Calculated properties

With PBE, we obtain for half-Heusler CoZrSb a calculated least direct gap of 1.75 eV.
With HSE06, we obtain for GaInAg2S4 (I-4) a magnetic moment of 0.0 μB/atom.
Calculations on LiNi3Ga2O8 (R-3m) with r2SCAN yield a density of 5.65 g/cm³, an energy above competing phases of 30 meV/atom and a cohesive energy of 4.71 eV/atom.
With r2SCAN, we obtain for Ni2HfMgP2 (P21/m) a magnetic moment of 0.0 μB/atom.
Calculations on CrO2 (C2/m) (element: Li) with r2SCAN yield a calculated band gap once filled with Li of 0.00 eV.
Calculations on orthorhombic MnYO3 with PBEsol+DMFT at 600 K yield a magnetic ions' share of the states at the poorer edge of the gap by DMFT, taken as 0 if there is no gap or a wide band sets it of 67 % and a mean lasting moment of the Mn atoms by DMFT of 3.9 μB.
With r2SCAN+D4, we obtain for BiAg5Se4 (P2/c) a density of 7.85 g/cm³ and an energy above competing phases of 42 meV/atom.
With HSE06, we obtain for PdHgF6 (R-3) a calculated band gap of 3.7 eV.
With r2SCAN, we obtain for CaZn2Ge2 (I4/mmm) a density of 5.47 g/cm³, a cohesive energy of 2.93 eV/atom and a states at Fermi level of 0.21 per eV per atom.
With r2SCAN+rVV10, we obtain for K2Rb3I5 (C2/m) a magnetic moment of 0.0 μB/atom.
With r2SCAN+rVV10, we obtain for Pt3BrCl5 (C2/m) a magnetic moment of 0.0 μB/atom.
Calculations on InAsO4·H2O (P-1) with r2SCAN+rVV10 yield a volume of 11 Å³/atom.
Calculations on Ag3F2 (R-3) with HSE06 yield a calculated least direct gap of 2.66 eV, a density of 6.93 g/cm³ and an energy above competing phases of 23 meV/atom.
Calculations on perovskite MoNaO3 with PBE yield a volume of 12 Å³/atom.
With r2SCAN, we obtain for BiLuF6 (Pmn21) a volume of 13 Å³/atom.
With r2SCAN, we obtain for Li4RbBr5 (I-4) a density of 2.94 g/cm³, an energy above competing phases of 44 meV/atom and a cohesive energy of 3.12 eV/atom.